First-principles data

## 2H-WSe2, sodium substitutional on tungsten
DD-RSH-CAM results
distance from the Na atom to its nearest neighbour, Se (charge 0): 2.65 Å
displacement of the Na atom from the lattice site (charge 0): 0.05 Å
distance from the Na atom to its nearest neighbour, Se (charge -1): 2.65 Å
displacement of the Na atom from the lattice site (charge -1): 0.09 Å
distance from the Na atom to its nearest neighbour, Se (charge -2): 2.65 Å
displacement of the Na atom from the lattice site (charge -2): 0.04 Å

## CH2CCHC_ads → CHCCHC_ads + H_ads on aluminum-terminated theta-phase CuAl2(001)
r2SCAN+rVV10//rev-vdW-DF2 results
remark: not checked against measurements; the surface itself rearranges
reaction energy (each species adsorbed separately): 1.08 eV